| Formula | Symmetry | System | Theory | Remark | Result |
|---|---|---|---|---|---|
| bare Ru(10-10) slab | - | reaction H2 → H* + H*, cell footprint 0.92 nm² | rev-vdW-DF2//r²SCAN+rVV10 | not checked against measurements; its electronic state is in doubt; r2SCAN+rVV10's magnetism here may be an artefact | E(adsorbed products) − E(separated reactants) -1.09 eV |
| gas-phase reaction Co(CO)2(NO)(OH2) → Co(CO)(NO)(OH2) + CO | - | - | r²SCAN-D4//PBE0-D3(BJ) | this method missed its lab check; the functionals disagree widely | bond dissociation energy at 298 K (as an enthalpy) 159.1 kJ mol⁻¹ |
| vanadium nitride | P-6m2, #187 | Al diffusion via vacancies, on the V sublattice, in a pair with one V vacancy | PBEsol on r²SCAN geometries | not checked against measurements; a structure wasn't relaxed in its final electronic state | vacancy–solute binding energy, positive for attraction 0.52 eV |
| 4H-silicon carbide | P6<sub>3</sub>mc, #186 | O<sub>i</sub> | r²SCAN | - | shortest O–C bond length, q = 0 1.41 Å; shortest O–Si bond length, q = -2 1.77 Å |
| an O vacancy in a stack of amorphous Al2O3 between Pt(111) electrodes | - | 2.2 Å from the electrode's outer plane at interface 2, at a site bonded to 2 Al + 1 Pt, 9.9×10¹³ per cm² | GGA-PBEsol | one site in one model; another form of the defect shifts it differently; only its sign was checked against measurements | electron Schottky barrier shift (positive if the effective work function rises) -0.46 eV |
| MgHg<sub>2</sub> | I4/mmm, #139 | r2SCAN-relaxed structure | r²SCAN | - | a-axis ρ₀λ figure of merit in the constant-mean-free-path approximation 11.6 ×10⁻¹⁶ Ω m²; ρλ along the c axis at constant λ 17.5 ×10⁻¹⁶ Ω m²; resistivity scaling figure of merit ρλ (constant-λ approximation, from orientation-averaged σ) 13.1 ×10⁻¹⁶ Ω m² |
| gas-phase dissociative ionization e⁻ + n-C3F7 → CF3CF2CF + F⁺ + 2 e⁻ | - | parent molecule: heptafluoropropyl radical | ωB97M-V//ωB97X-D3(BJ) | not checked against measurements | thermodynamic threshold energy at 0 K 22.16 eV |
| CH<sub>3</sub>C/ZrSi<sub>2</sub>(021) adlayer (Si-terminated substrate, axes c < a < b) | - | 0.92 nm² of surface per periodic cell | rev-vdW-DF2 | not checked against measurements; the surface itself rearranges | average formation energy per adsorbate at a coverage of 8.7 nm⁻², relative to gas-phase CH<sub>4</sub> and H<sub>2</sub> 2.28 eV; average formation energy per adsorbate at a coverage of 9.8 nm⁻², relative to gas-phase CH<sub>4</sub> and H<sub>2</sub> 2.44 eV |